Simulation summary

- clean (1̄11)-oriented monoclinic ZrO₂ surface, Hf atom (bonded to 4 N, and to 2 O of the surface) of intact adsorbed Hf(NEtMe)4, surface concentration Γ = 0.75 nm⁻²: r²SCAN ΔSCF on r²SCAN+rVV10 geometries (remark: not checked against measurements; less sure for a transition metal in a compound) Hf 4f7/2 XPS chemical shift vs. Hf bonded to 4 N in TEMAHf vapor 0.35 eV, initial-state part of the Hf 4f7/2 shift (relative to Hf bonded to 4 N in gaseous Hf(NEtMe)4) 1.28 eV, final-state (screening) part of the Hf 4f7/2 shift (relative to Hf bonded to 4 N in gaseous Hf(NEtMe)4) -0.93 eV
- gaseous ReBr5, name: rhenium pentabromide: ωB97M-V//ωB97X-D3(BJ) Re 5d contribution to the hole orbital after ionisation without geometry relaxation 52 %, Br 4p contribution to the hole orbital after ionisation without geometry relaxation 47 %, r.m.s. radius of the orbital that loses an electron on vertical ionisation 2.0 Å
- nitrided SiO2 on the polar faces of 4H-SiC, O atom (bonded to 2 Si at 1.64 to 1.67 Å with an angle of 122°; 4.5 Å from the defect's centre; 0.9 Å into the amorphous SiO2 from the interface at the Si face (0001) of 4H-SiC) at an O vacancy (charge 0; 3.0 Å into the amorphous SiO2 from the interface at the Si face (0001) of 4H-SiC) in a stack: PBEsol ΔSCF on HSE06 geometries (remark: atoms' shifts narrowly missed their lab check; one small model of the interface) oxygen 1s binding energy minus its average over the interior of the amorphous SiO₂ lacking the defect -0.70 eV, O 1s initial-state shift with respect to the average binding energy in the interior of the amorphous SiO₂ without the defect 0.10 eV, final-state relaxation component of the oxygen 1s photoemission shift from the average line inside the amorphous SiO₂ before the defect is introduced -0.80 eV
- Si2N2O on Si(001), Si dangling bond (backed by three Si, a centre of the Pb family) near the interface, 0.8 Å into the Si from interface 1, total charge 0, reaction: Si• + H2 → Si-H + H: HSE06 + transition-state theory with a kT/h prefactor (remark: one path at one site in one model; the released atom ends up bonded, not free; an end point may not be fully relaxed; this method missed its lab check) log10(kf/s⁻¹) with zero-point energy correction at 125 °C 2.6, log10(kf/s⁻¹) with zero-point energy correction at 400 °C 7.0
- wurtzite Al0.75Sc0.25N with Be on 12.5% of the cation sites and compensating vacancies on 4.17% of the N sites, stress-free, one quasi-random Al30Sc12Be6N46 cell, single domain: DFT (LDA) (remark: the same calculation in r2SCAN+rVV10 missed its lab check; functionals disagree widely) piezoelectric coefficient d33 27.5 pm/V, d33,f (clamped film, along c) 14.32 pm/V
- bare NiAl(110), Cl atom (bonded to Al and 2 Ni of the surface) of reacted SiHCl3 (split into Cl2HSi (on Ni) and Cl (on Al and Ni)), coverage 1.08 per nm²: PBEsol ΔSCF on r²SCAN+rVV10 geometries (remark: not checked against measurements; other products may be lower) Cl 2p3/2 binding energy shift relative to Cl bonded to Si in gas-phase SiHCl₃ (work function of the adsorbate-free surface added) -2.82 eV
- molybdenum nitride MoN in No. 62, Co_N center: optB86b-vdW on r²SCAN geometries (remark: not checked against measurements; the perfect host can distort, which makes this less sure) dissolution energy of Co with bulk Co and N₂ as reference states 4.26 eV
- clean Cu(111), reaction [C5HF6O2]* + Hf(NMe2)4 → NMe2* + [C5HF6O2]Hf(NMe2)3* (Hf(NMe2)4 = tetrakis(dimethylamido)hafnium) at a full inhibitor layer of hexafluoroacetylacetone (enol) (bound by Hhfac → C5HO2F6* + ½ H2; 2.7 per nm²), 1.48 nm² surface unit cell, gas-phase pressure of 10 Pa: transition-state theory on rev-vdW-DF2//r²SCAN+rVV10 (remark: not checked against measurements; from a constrained structure, not a true saddle; with estimated vibrations) lg(k/s⁻¹) for the reaction starting from the adsorbed state, 250 °C -6.9